C6H22Br4N2Sn in P-1 by LDA => calculated smallest valence-to-conduction band gap at the same k-point 3.916 eV
Li2TiF6 in P42/mnm, at 9 GPa by HSE06 => calculated smallest valence-to-conduction band gap at the same k-point 6.808 eV